Computed values

LDA predicts that the (11-20) surface of IrCdRbCl6 [P312] (9.8 Å thin film) has an ionization energy of 6.26 eV.
rMS-RPBEl gives the (11-20) surface of ordered Sc0.2In0.6Ga0.2N [R3m] (3.4 Å thin film) an ionization energy of 4.58 eV.
vdW-DF-cx gives a chlorine-for-iodine substitution in a sheet of ordered AuBr0.5I0.5 (1 in every 9 substituted) (remark: doubtful) an ionization energy of 4.77 eV.
optB88-vdW predicts that a freestanding sheet of BiInS [C2/m] (N = 5 layers) has an ionization energy of 4.98 eV.
r²SCAN predicts that the (100) surface of BiMgBaH [P4/nmm] (9.4 Å thin film) has an ionization energy of 3.42 eV.
r²SCAN gives the (11-20) surface of SnSrS3 [R-3] (13.6 Å thin film) an ionization energy of 6.10 eV.
HSEsol gives the (001) surface of zinc diarsenide [P43212] (4.8 Å thin film) an ionization energy of 5.29 eV.
r2SCAN+rVV10 predicts that the (11-20) surface of wurtsalt ZrZnN2 (4.9 Å thin film) has an ionization energy of 4.32 eV.
r2SCAN+D3(BJ) predicts that the (11-20) surface of ZnHgCdTe3 [P3m1] (9.0 Å thin film) has an ionization energy of 5.40 eV.
HSE03 predicts that a freestanding sheet of Sn4TiS5Se5 [Cm] (thickness 1 layer) has an ionization energy of 6.36 eV.
HSE06 gives the (10-10) surface of Mg2K2Si2O7 [P-31m] (13.2 Å thin film) an ionization energy of 4.96 eV.
TASK gives a freestanding sheet of ordered SnS0.5Se1.5 [Cm] (N = 2 layers) (remark: doubtful) an ionization energy of 6.33 eV.
SCAN+rVV10 predicts that the (110) surface of Ga2V2O7 [C2/m] (14.6 Å film) has an ionization energy of 4.72 eV.
HSE06 gives the (010) surface of GaZnAgS3 [Cm] (7.6 Å thin film) an ionization energy of 6.65 eV.
optB86b-vdW predicts that a (11-20)-oriented slab of PbMg2S3 (~8 Å thick, indexed on the ordered crystal's axes) has an ionization energy of 4.95 eV.
GGA-PBEsol gives the (10-10) surface of SnPb2S2Te [P-3m1] (14.8 Å thin film) an ionization energy of 4.80 eV.
HISS predicts that the (010) surface of ordered In0.5Al0.5Se [Cc] (13.0 Å thin film) has an ionization energy of 5.52 eV.
LDA+U predicts that a sheet of TiP2O6F2 [P-3] (2 layers) has an ionization energy of 8.37 eV.
r2SCAN+D3(BJ)-ATM predicts that the (11-20) surface of RhCsSe2 [P-3m1] (11.6 Å thin film) has an ionization energy of 3.08 eV.
TASK predicts that a freestanding sheet of Ga5InSe2S4 [Cm] (thickness 1 layer) (remark: doubtful) has an ionization energy of 6.45 eV.
r²SCAN predicts that the (10-10) surface of V2TiBaO8 [P-3m1] (14.3 Å thin film) has an ionization energy of 8.01 eV.
SCAN+rVV10 gives the (100) surface of sodium iodate [Pnma] (6.4 Å thin film) an ionization energy of 7.25 eV.
HSE06 gives the (110) surface of lead hafnate [C2/m] (11.2 Å thin film) an ionization energy of 5.59 eV.
GGA-PBEsol gives the (110) surface of Ga2AsBi [I-42d] (10.6 Å thin film) an ionization energy of 4.44 eV.